Calculated properties

## FeNi$_2$S$_4$ [I4$_1$/amd], Fe$_{\mathrm{S}}$[0] center, 28-site supercell
PBEsol+DMFT results
long-time d-shell moment in the paramagnet (maximum over sites): 3.025 μB
max. instantaneous d moment: 3.108 μB

## Sr$_3$Ta$_2$TiO$_9$ [P$\bar{3}$m1], V$_{\mathrm{O}}$[0] center (next to 1 Ta and 1 Ti), 30-atom supercell, elemental reference states
TM results
remark: doubtful: it includes the strain energy of another functional's geometry
E$_f$: 6.6 eV

## SrTiSb2 [R-3m]
PET-OMAD-S (machine-learned potential) results
mean atomic volume: 27 Å³ per atom

## ScVO$_3$ [R3c]
PET-OMat-S (machine-learned potential) results
Hill shear modulus: 65.27 GPa
VRH-averaged elastic modulus E: 175.3 GPa
frequency of the highest optical mode at Γ in the computed cell: 644.5 1/cm
enthalpy of mixing ΔH$_{mix}$ from the R$\bar{3}$c end members V$_2$O$_3$ and Sc$_2$O$_3$: 2.611 meV/atom
Hill-averaged Poisson ratio: 0.343
longitudinal wave speed c$_L$ in a polycrystal: 8.026 km/s

## (10$\bar{1}$0) Zr$_6$CuAs$_2$ surface [P$\bar{6}$2m], 6.4 Å slab
r2SCAN results
DOS within ~0.2 eV of E$_F$: 1.385 states/eV per atom

## Lu$_2$ZrO$_5$, (001)-oriented film, about 11 Å thick, orientation given in the ordered crystal's axes, with scandium in place of the outermost lutetium
MS1 results
IP: 5.1 eV

## Pt4S5Te3 [Pm], neutral S interstitial, 24-atom cell, from the pure elements
rVV10 results
E$_f$: 1.2 eV

## TaMo$_7$ [P4/mmm], V$_{\mathrm{Ta}}$[0] center, 32-site supercell
r²SCAN+SOC results
DOS within ~0.4 eV of E$_F$: 0.575 states/eV per atom

## Sc3InO [R-3m]
PBEsol results
DOS within ~0.4 eV of E$_F$: 0.678 states/eV per atom

## NiSe [P$\bar{3}$m1], V$_{\mathrm{Se}}$[0] center, 36-site supercell
r²SCAN+rVV10 results
mean outward displacement of first-shell atoms from the defect site: 0.003 angstrom
max. displacement of host atoms: 0.056 angstrom

## (010) BiMnSe$_3$ surface [P2$_1$/m], 5.5 Å slab
PBEsol results
surface formation energy: 0.4 J/m2

## Ag$_5$Ge$_2$O$_6$ [P$\bar{3}$1m], V$_{\mathrm{Ag}}$[0] center (10-fold site), 39-site supercell
r²SCAN+D3(BJ)-ATM results
DOS within ~0.4 eV of E$_F$: 0.124 states/eV per atom